Calculated properties

formula & case & functional & remark & electron affinity χ [eV] \\
\hline
Bi2Te2S & sheet, two layers, turned 180°, Te over S & PBE+D3(BJ) & doubtful & 4.45 \\